First-principles data

We ran ωB97M-V//r2SCAN+rVV10 on O₂/α-cristobalite SiO₂(101) with 4.9 F nm⁻² (coverage 0.61 per nm², intact) (remark: not checked against measurements) and found that its adsorption energy (negative if bound) is -0.13 eV.

When WOCl₄/Si(100)-(2×1)-Cl (one Cl bonded to each dimer atom) (coverage 0.85 per nm², intact) is calculated with r2SCAN+rVV10 (remark: not checked against measurements), the adsorption energy (negative if bound) is -0.46 eV.